Simulation summary

When the Li–B complex (Li_Mg–B_Mg) in MgO (magnesia) (charge +1, spin 1/2, about Cs symmetry, nucleus: Mg with 6 O at 2.00 to 2.20 Å, 2.2 Å from the atom with the most spin) is calculated with r2SCAN on HSE06 geometries (remark: HSE06, which gave the structure, may spread the hole too far), the ²⁵Mg quadrupolar coupling constant C_Q is 2.62 MHz and the Voronoi spin population of the atom is 0.004 electrons.